First-principles data

Q: What does LDA give for the (100) surface of RuIrO4 (P-421m) (4.5 Å film) (remark: doubtful)?
A: The electron work function is 5.83 eV.

Task: estimate the LDA result for the (11-20) surface of In2GaAlSb4 (P3m1) (6.7 Å film).
Answer: theoretical VBM–CBM gap 0.56 eV